Within r2SCAN+rVV10, In4SnTe7 in Pmn21 is found to have a ρ_calc of 5.38 g/cc, a formation energy with respect to competing phases of 37 meV atom⁻¹ and an atomization energy per atom of 2.97 eV atom⁻¹. Experiment gives CaSi2 (R-3m) a density of 2.5 g/cm³ (298 K). Within r2SCAN+rVV10, EuGe2-type CaSi2 in P-3m1, No. 164 is found to have a ρ_calc of 2.51 g/cc, a formation energy with respect to competing phases of 17 meV atom⁻¹, an atomization energy per atom of 4.38 eV atom⁻¹ and a density of states at the Fermi energy of 0.16 per eV per atom. Hf2N in P42/mnm was studied in r²SCAN, where its ρ_calc equals 13.37 g/cc, its formation energy with respect to competing phases equals 13 meV atom⁻¹, its atomization energy per atom equals 7.19 eV atom⁻¹ and its density of states at the Fermi energy equals 0.40 per eV per atom. Within r2SCAN+rVV10, CuZn2GaTe4 in I-42m is found to have a ρ_calc of 5.83 g/cc, a formation energy with respect to competing phases of 5 meV atom⁻¹ and an atomization energy per atom of 2.97 eV atom⁻¹. BSe in R-3m was studied in rev-vdW-DF2, where its ρ_calc equals 4.58 g/cc and its formation energy with respect to competing phases equals 12 meV atom⁻¹. Within vdW-DF3-opt2, YHO in R-3m is found to have a ρ_calc of 4.67 g/cc and a formation energy with respect to competing phases of 19 meV atom⁻¹. Within r²SCAN, Ca3Ni2O7 in Cmc21, No. 36 is found to have a ρ_calc of 4.48 g/cc, a formation energy with respect to competing phases of 61 meV atom⁻¹ and an atomization energy per atom of 5.03 eV atom⁻¹. Within r²SCAN, Ti5FeSb2 in I4/mcm, No. 140 is found to have a ρ_calc of 6.43 g/cc, a formation energy with respect to competing phases of 31 meV atom⁻¹, an atomization energy per atom of 4.59 eV atom⁻¹ and a density of states at the Fermi energy of 0.92 per eV per atom.